Calculated properties

formula	space group	system	method	remark	result
MnGaAlO₄	#63	neutral aluminum monovacancy, periodic cell with 28 atoms	TM	not the ground state	total spin magnetic moment of the cell 17 Bohr magnetons; largest single-site spin moment (m_max) 3.991 Bohr magnetons
Fe₁₅Ni	#221	neutral iron monovacancy (site 1 of 4), periodic cell with 32 atoms	DFT-r2SCAN	doubtful	total spin magnetic moment of the cell 79.72 Bohr magnetons
MgVO₃	#63	substitutional manganese on the magnesium site, on 1 of 6 sublattice sites	DFT-r2SCAN	-	total spin magnetic moment of the cell 11 Bohr magnetons; largest single-site spin moment (m_max) 4.082 Bohr magnetons
RbCrSnSe₄	#6	substitutional indium on the tin site, on 1 of 4 sublattice sites	DFT-PBEsol	doubtful: the moment doesn't fit the electron count, so bands are partly filled on this k-mesh	total spin magnetic moment of the cell 10.74 Bohr magnetons; largest single-site spin moment (m_max) 2.749 Bohr magnetons
beta-B₃Si	-	substitutional nickel on the silicon site (site 1 of 2), on 1 of 8 sublattice sites	SOGGA11	doubtful: the moment doesn't fit the electron count, so bands are partly filled on this k-mesh	total spin magnetic moment of the cell 1.47 Bohr magnetons; largest single-site spin moment (m_max) 0.623 Bohr magnetons
KTlPb₂Br₆	#146	substitutional antimony on the lead site (site 1 of 2), on 1 of 6 sublattice sites	DFT-r2SCAN	-	total spin magnetic moment of the cell 1 Bohr magnetons; largest single-site spin moment (m_max) 0.435 Bohr magnetons
HfTi₂GeO₈	#8	substitutional bismuth on the titanium site (5-fold site), on 1 of 6 sublattice sites	DFT-r2SCAN	-	total spin magnetic moment of the cell 1 Bohr magnetons; largest single-site spin moment (m_max) 0.216 Bohr magnetons
BaSi4O9	P-6c2	Nb substituting for Si (6-fold site), 1 in 8	PBEsol+SOC	-	total spin magnetic moment of the cell 0.997 Bohr magnetons; largest single-site spin moment (m_max) 0.731 Bohr magnetons; largest absolute orbital contribution to an atom's magnetic moment 0.576 Bohr magnetons
t-LaNbO₄	-	substitutional aluminum on the niobium site, on 1 of 8 sublattice sites	DFT-PBEsol	-	total spin magnetic moment of the cell 2 Bohr magnetons; largest single-site spin moment (m_max) 0.313 Bohr magnetons
Hf₄ZrS₂Se₈	#156	substitutional tantalum on the hafnium site (site 4 of 4), on 1 of 12 sublattice sites	mTASK	doubtful	total spin magnetic moment of the cell 0.968 Bohr magnetons; largest single-site spin moment (m_max) 0.599 Bohr magnetons
Zn₂Ti₃O₈	#12	neutral interstitial lithium atom, periodic cell with 26 atoms	mBEEF	doubtful: a missing or small moment may come from starting with too little spin, or none	total spin magnetic moment of the cell 0.001 Bohr magnetons; largest single-site spin moment (m_max) 0.000 Bohr magnetons
K₄BaU₃O₁₂	#229	substitutional fluorine on the oxygen site (next to 2 U), on 1 of 24 sublattice sites	EV93	-	total spin magnetic moment of the cell 1 Bohr magnetons; largest single-site spin moment (m_max) 0.295 Bohr magnetons
MoTe2	-	Al substituting for Mo in a sheet, 11.1% Al	DFT-PBEsol	doubtful: the moment doesn't fit the electron count, so bands are partly filled on this k-mesh	total spin magnetic moment of the cell 2.002 Bohr magnetons; largest single-site spin moment (m_max) 0.198 Bohr magnetons
LiMnAsO5	P-1	neutral Li vacancy, 32-atom cell	WC	-	total spin magnetic moment of the cell 1 Bohr magnetons; largest single-site spin moment (m_max) 2.509 Bohr magnetons
CsRbAg₂HfSe₄	#3	substitutional bismuth on the hafnium site, on 1 of 4 sublattice sites	DFT-PBEsol	doubtful: the moment doesn't fit the electron count, so bands are partly filled on this k-mesh	total spin magnetic moment of the cell 0.732 Bohr magnetons; largest single-site spin moment (m_max) 0.107 Bohr magnetons
Bi₃SbS₃Te₃	#8	neutral interstitial copper atom, periodic cell with 30 atoms	rVV10	doubtful	total spin magnetic moment of the cell 0.369 Bohr magnetons; largest single-site spin moment (m_max) 0.036 Bohr magnetons
Y₃Sc₂InN₆	#10	substitutional carbon on the nitrogen site (next to 2 Sc and 4 Y), on 1 of 12 sublattice sites	DFT (LDA)	doubtful	total spin magnetic moment of the cell 0.113 Bohr magnetons; largest single-site spin moment (m_max) 0.025 Bohr magnetons
Ba₃CaRu₂O₉	#194	neutral oxygen monovacancy (next to 2 Ru), periodic cell with 30 atoms	DFT-PBEsol	not the ground state; doubtful	total spin magnetic moment of the cell 6.051 Bohr magnetons
Fe₄IrCoGe₂	#115	substitutional arsenic on the germanium site, on 1 of 8 sublattice sites	DFT-PBEsol	doubtful	total spin magnetic moment of the cell 40.02 Bohr magnetons
BiGaO₃	#14	neutral gallium monovacancy, periodic cell with 40 atoms	r²SCAN+D4	-	total spin magnetic moment of the cell 1 Bohr magnetons; largest single-site spin moment (m_max) 0.199 Bohr magnetons
Cs₂UO₄	#65	neutral oxygen monovacancy (4-fold site), periodic cell with 28 atoms	DFT-r2SCAN	-	total spin magnetic moment of the cell 2 Bohr magnetons; largest single-site spin moment (m_max) 0.623 Bohr magnetons
CsNbP₂O₈	#12	substitutional bromine on the oxygen site (site 3 of 3), on 1 of 24 sublattice sites	r²SCAN+rVV10	-	total spin magnetic moment of the cell 1 Bohr magnetons; largest single-site spin moment (m_max) 0.502 Bohr magnetons
alpha-NiMoO4	C2/m	Nb substituting for Mo (site 2 of 2), 25% Nb	DFT-PBEsol	-	total spin magnetic moment of the cell 7 Bohr magnetons; largest single-site spin moment (m_max) 1.514 Bohr magnetons
Sc₄N₂Se₃	#12	neutral scandium monovacancy (3-fold site), periodic cell with 27 atoms	DFT-PBEsol	-	total spin magnetic moment of the cell 0.913 Bohr magnetons; largest single-site spin moment (m_max) 0.327 Bohr magnetons
α-La₂W₂O₉	-	substitutional silver on the tungsten site (5-fold site), on 1 of 4 sublattice sites	mTASK	-	total spin magnetic moment of the cell 1 Bohr magnetons; largest single-site spin moment (m_max) 0.777 Bohr magnetons
stibnite Sb₂S₃	#62	substitutional manganese on the antimony site (5-fold site), on 1 of 16 sublattice sites	rVV10	-	total spin magnetic moment of the cell 4 Bohr magnetons; largest single-site spin moment (m_max) 3.464 Bohr magnetons
HgZn₅Te₆	#146	neutral antisite zinc on the tellurium sublattice (site 2 of 4), periodic cell with 24 atoms	DFT (LDA)	doubtful	total spin magnetic moment of the cell 0.026 Bohr magnetons; largest single-site spin moment (m_max) 0.007 Bohr magnetons
YAlO₃	#62	substitutional palladium on the aluminum site, doped with 25% palladium	WC	-	total spin magnetic moment of the cell 1 Bohr magnetons; largest single-site spin moment (m_max) 0.575 Bohr magnetons
cotunnite HfO2	Pnma	Cu substituting for Hf, 12.5% Cu	DFT-r2SCAN	-	total spin magnetic moment of the cell 1 Bohr magnetons; largest single-site spin moment (m_max) 0.393 Bohr magnetons
2H-WSe2	P63/mmc	Co substituting for W, 1 in 8	r²SCAN+rVV10	doubtful: the moment doesn't fit the electron count, so bands are partly filled on this k-mesh	total spin magnetic moment of the cell 2.251 Bohr magnetons; largest single-site spin moment (m_max) 1.709 Bohr magnetons
cubic antiperovskite Ca₃GeO	-	substitutional niobium on the calcium site, on 1 of 21 sublattice sites	DFT-r2SCAN	-	total spin magnetic moment of the cell 3 Bohr magnetons; largest single-site spin moment (m_max) 1.651 Bohr magnetons
Ba₂Sr₇	#162	neutral interstitial hydrogen atom, periodic cell with 27 atoms	HISS	doubtful: the cells may be in different spin or electronic states, so their differences needn't come from the stated change	total spin magnetic moment of the cell 1 Bohr magnetons; largest single-site spin moment (m_max) 0.115 Bohr magnetons